Task: estimate the PET-MAD-S 1.6 (machine-learned potential) result for the (001) face of θ-Al₂O₃ (16.4 Å film).
Answer: surface energy 1.72 J/m2
Measurements on Al2O3 (phase not stated) find a mean surface energy of 0.905 J/m² (face).

Task: estimate the RPBE result for breithauptite (NiSb) (space group P6₃/mmc).
Answer: density of states within about 0.4 eV of the Fermi level 0.582 states/eV per atom

Task: estimate the PBE result for Al4MgZnO8 (space group F-43m).
Answer: energy of formation -2.81 eV/atom

Q: What does PBE give for a neutral vacancy on the Ge sublattice (8-fold site) in alpha-MoGe₂ (24-atom cell)?
A: The mean outward shift of the defect site's first shell of neighbours is -0.071 Å and the largest shift of a host atom is 0.225 Å.

Task: estimate the PBE result for the (11-20) surface of TiHfCN (space group R3m) (7.8 Å film).
Answer: work function 3.27 eV

Q: What does PBE0@PBE give for a neutral S antisite on the Se site (next to 3 Mo) in ordered W₀.₂₅Mo₀.₇₅S₁.₅Se₀.₅ (space group P3m1) (36-atom cell)?
A: The theoretical widest gap near the Fermi level is 1.729 eV and the theoretical gap between filled and empty levels is 1.729 eV.

Task: estimate the PET-OMAD-S (machine-learned potential) result for ordered Sc₀.₅In₀.₅N (space group P4/mmm).
Answer: bulk modulus 182 GPa

Task: estimate the PBEsol result for the (110) face of Mo (11.1 Å film).
Answer: density of states within about 0.2 eV of the Fermi level 0.792 states/eV per atom